DFT results

With r2SCAN, we obtain for CrCoP2 (space group Pmn21) a density of states at the Fermi level of 0.35 per eV per atom.
Calculations on RbBeP (space group Pnma, no. 62) with r2SCAN+rVV10 yield an energy separation ΔE to the next valence band of 0.00 eV.
With r2SCAN, we obtain for CeNiSn (space group P63/mmc, no. 194) an average QTAIM atomic volume of Ce of 21.4 Å3, an average QTAIM atomic volume of Ni of 19.0 Å3 and an average QTAIM atomic volume of Sn of 27.2 Å3.
Calculations on Y3Ru2Si3 (space group Cmcm, no. 63) with r2SCAN yield a principal EFG component V_zz at the Ru site of -5.18 ×10²¹ V/m², an electric field gradient asymmetry η at the ruthenium nucleus of 0.36, a magnitude of the Ru quadrupole coupling constant of 57.7 MHz and a highest nuclear quadrupole resonance frequency of ruthenium of 16.9 MHz.
Calculations on GaCr2O6 (space group P42/mnm, no. 136) with r2SCAN+U yield a bare Drude plasma energy of 1.40 eV, a minimum unscreened plasma energy over polarizations of 1.30 eV, a lowest bulk plasmon energy of 10.12 eV, a solar absorptance α_s (opaque) of 69 %, a visible light transmittance of a 10 nm film of 84 % and a width of the hyperbolic frequency range of 0.00 eV.
Calculations on BaScGe (space group P4/nmm, no. 129) with r2SCAN yield a principal EFG component V_zz at the Ba site of 2.35 ×10²¹ V/m², an electric field gradient asymmetry η at the barium nucleus of 0.00, a magnitude of the Ba quadrupole coupling constant of 13.4 MHz, a highest nuclear quadrupole resonance frequency of barium of 6.69 MHz, a principal EFG component V_zz at the Sc site of 4.03 ×10²¹ V/m² and an electric field gradient asymmetry η at the scandium nucleus of 0.00.
With r2SCAN, we obtain for Sr2Ir3Ge5 (space group Ibam) a R(450 nm) of 42 %, a R(550 nm) of 47 %, a R(633 nm) of 48 % and a R(650 nm) of 49 %.
Calculations on Hf2ZrIr (space group P4/mmm, no. 123) with r2SCAN yield an average QTAIM atomic volume of Hf of 17.4 Å3, an average QTAIM atomic volume of Zr of 19.9 Å3 and an average QTAIM atomic volume of Ir of 24.3 Å3.
Calculations on Ca2LuSbO6 (space group R-3, no. 148) with r2SCAN + spin-orbit coupling yield a r2SCAN+SOC band gap of 4.29 eV.
With r2SCAN, we obtain for NpAl3 (space group Pm-3m) a density of states at the Fermi energy including spin-orbit interaction of 0.50 per eV per atom.
Calculations on Zr2Pd8Si (space group Immm) with r2SCAN yield a nearest-neighbour Pd–Si distance of 2.30 angstrom, a first-neighbor distance r(Pd–Pd) of 2.76 angstrom and a nearest-neighbour Zr–Pd distance of 2.78 angstrom.
Calculations on Tl2Au4S3 (space group Pmmn) with r2SCAN yield a m_h* along c of 0.20 m_e, an effective mass of holes in the a direction of 0.72 m_e and a m_h* (∥ b) of 0.94 m_e.